HSE06 on r²SCAN geometries gives a Ga atom (bonded to 5 O; to 6 O without the defect; 2.07 Å from the defect) at an O vacancy (charge +2; the missing O was bonded to 1 In and 3 Ga; nearest metals Ga at 2.1 Å, Ga at 2.2 Å, Ga at 2.3 Å, In at 2.5 Å and Ga at 3.1 Å) in non-crystalline In–Ga–Zn oxide with [In]:[Ga]:[Zn] = 1:4:1 (remark: such values missed their lab check; a learned potential made the glass; includes a lasting rearrangement of the glass) a C_Q(⁷¹Ga) of -17.6 MHz.
DFT (r2SCAN) predicts that a Ga atom (neighbours O at 1.85, 1.86, 1.89 and 1.92 Å; nearest metal Ga at 2.80 Å; 3.62 Å from the defect) at interstitial H (charge +1; as a hydroxyl; nearest metals Ga at 2.3 Å, Ga at 2.3 Å, Ga at 2.5 Å, Ga at 2.5 Å and Ga at 3.1 Å) in non-crystalline Ga2O3 (remark: such values missed their lab check; a learned potential made the glass) has a C_Q(⁷¹Ga) of -22.0 MHz and a quadrupolar asymmetry parameter η_Q of 0.14.
LAK on r²SCAN geometries gives a Ga atom (bonded to 4 O; 3.38 Å from the defect) at an O vacancy (charge 0; the missing O was bonded to 3 Ga; nearest metals Ga at 1.5 Å, Ga at 1.5 Å, Ga at 2.4 Å, Ga at 3.0 Å and Ga at 3.0 Å) in amorphous In-Ga-O with In:Ga = 1:2 (remark: such values missed their lab check; a learned potential made the glass) a C_Q(⁷¹Ga) of -24.7 MHz.
DFT (r2SCAN) predicts that a Ga atom (bonded to 4 O; 2.81 Å from the defect) at an O vacancy with one H 2.8 Å away (charge -1; as H on metal; the missing O was bonded to 3 Ga; the metals nearest to the vacant site are Ga at 1.5 Å, Ga at 1.6 Å, Ga at 2.3 Å, Ga at 2.9 Å and Ga at 3.1 Å) in amorphous Ga-Zn-O with Ga:Zn = 5:1 (remark: such values missed their lab check; a learned potential made the glass; metals trap two of the electrons) has a C_Q(⁷¹Ga) of -19.4 MHz and a quadrupolar asymmetry parameter η_Q of 0.68.
HSE06 on r²SCAN geometries predicts that a Ga atom (bonded to 4 O; 3.03 Å from the defect) at interstitial H (charge +1; as a hydroxyl; nearest metals Ga at 2.4 Å, Zn at 2.5 Å, Ga at 2.6 Å, Ga at 3.0 Å and Ga at 3.1 Å) in amorphous Ga-Zn-O with Ga:Zn = 2:1 (remark: such values missed their lab check; a learned potential made the glass; the sign means little, as η is near 1) has a C_Q(⁷¹Ga) of 13.1 MHz.
DFT (r2SCAN) predicts that a Ga atom (bonded to 4 O; 2.76 Å from the defect) at interstitial H (charge +1; as a hydroxyl; nearest metals Ga at 2.6 Å, Ga at 2.6 Å, In at 2.7 Å, Zn at 2.8 Å and Ga at 2.8 Å) in amorphous In-Ga-Zn oxide (In:Ga:Zn = 2:3:1) (remark: such values missed their lab check; a learned potential made the glass; includes a lasting rearrangement of the glass) has a C_Q(⁷¹Ga) of 18.6 MHz and a quadrupolar asymmetry parameter η_Q of 0.76.
DFT (r2SCAN) predicts that a Ga atom (bonded to 4 O; 2.60 Å from the defect) at interstitial H (charge +1; as a hydroxyl; nearest metals Ga at 2.5 Å, Ga at 2.6 Å, In at 2.8 Å, Ga at 2.8 Å and In at 2.9 Å) in amorphous In-Ga-O with In:Ga = 1:5 (remark: such values missed their lab check; a learned potential made the glass) has a C_Q(⁷¹Ga) of -28.3 MHz and a quadrupolar asymmetry parameter η_Q of 0.31.
HSE06 on r²SCAN geometries gives a Ga atom (bonded to 4 O; 3.57 Å from the defect) at an O vacancy holding one H (charge -1; as H on metal; the missing O was bonded to 2 Ga and 1 Zn; nearest metals Ga at 1.4 Å, Ga at 2.0 Å, Zn at 2.0 Å, Ga at 3.3 Å and Ga at 3.5 Å) in amorphous Ga-Zn-O with Ga:Zn = 1:1 (remark: such values missed their lab check; a learned potential made the glass; metals trap two of the electrons; includes a lasting rearrangement of the glass) a C_Q(⁷¹Ga) of -9.7 MHz.